r2SCAN predicts that an O atom (bonded to 1 In and 3 Zn; 3.37 Å from the defect) at an O vacancy (charge 0; the missing O was bonded to 1 In, 1 Ga and 1 Zn; nearest metals Ga at 1.6 Å, Zn at 1.8 Å, In at 2.0 Å, Zn at 3.4 Å and Ga at 3.5 Å) in In-Ga-Zn oxide (amorphous, 1:2:1 metal atomic ratio) (remark: such values missed their lab check; a learned potential made the glass) has a quadrupole coupling C_Q of ¹⁷O of -1.49 MHz and a field-gradient asymmetry η of 0.56. r2SCAN+rVV10//rev-vdW-DF2 gives the reaction HCN* → CN* + H* on Si-terminated ZrSi2(021) (axes c < a < b) (remark: not checked against measurements) a reaction energy (each species adsorbed separately) of -0.19 eV. HSE06 on r2SCAN geometries gives AlN [P63mc, hexagonal] (WZ phase, relaxed shear along [1-100] on (0001), constant P = −2 GPa, τ and γ referenced to the hydrostatic state) (remark: on a coarse k-mesh that may miss the band edges) a band gap (at r2SCAN's highest stress) of 4.41 eV. PBEsol + non-self-consistent spin-orbit coupling on rescaled r2SCAN geometries gives an isolated [100] nanowire with a diameter of 1.06 nm, made of Ta [Im-3m, cubic] (16 atoms/cell) (remark: run without spin, though it may be magnetic) a density of states at the Fermi level of 1.38 states/(eV atom). r2SCAN predicts that an O atom (bonded to 2 In, 1 Ga and 1 Zn; 2.22 Å from the defect) at an O vacancy holding one H (charge -1; as H on metal; the missing O was bonded to 2 In and 2 Zn; nearest metals Ga at 1.6 Å, In at 1.6 Å, Zn at 2.1 Å, Ga at 3.2 Å and Zn at 3.4 Å) in In-Ga-Zn oxide (amorphous, 3:1:1 metal atomic ratio) (remark: not checked against measurements; a learned potential made the glass; it may ionize in a larger cell; metals trap two of the electrons, and in HSE06 such forms are almost never as stable as charge +1; without the cell's charged background, about 0.2 eV higher per unit of positive charge; with the core hole its sign may differ) has an initial-state O 1s binding-energy shift (relative to its element's mean in the defect-free film) of 0.41 eV and an initial-state O 1s binding-energy shift (relative to the same atom without the defect) of 0.01 eV. PBEsol predicts that a single Mo adatom on 1 ML pseudomorphic Rh/Cu(111) (remark: the added element's arrangement is assumed) has a distance to the nearest Rh atom (at the easiest hop's saddle) of 2.28 Å, a height above the clean surface's outermost atom (at the easiest hop's saddle) of 1.87 Å, a Bader charge (at the easiest hop's saddle) of 0.73 e and a magnitude of its Hirshfeld spin moment (at the easiest hop's saddle) of 0.00 μB. rev-vdW-DF2//r2SCAN+rVV10 predicts that tricarbonyl(trimethylenemethane)ruthenium adsorbed on a full inhibitor layer of aniline (bound by aniline → C6H6N* + ½ H2; 4.5 per nm²) on clean TiN(100) (1.78 nm² periodic slab model) (remark: not checked against measurements; its electronic state is in doubt) has a molecular adsorption energy (negative if bound) of -0.35 eV. r2SCAN+rVV10 predicts that initially bare Si0.5Ge0.5(100), with buckled dimers (p(2×2)), after adsorbing 3.3 Br per nm² (in-plane supercell area: 1.23 nm2) (remark: one random arrangement of the alloy; this method missed its lab check on level shifts) has a shift of the vacuum level from the unmodified surface (against the potential deep in the slab) of 0.54 eV.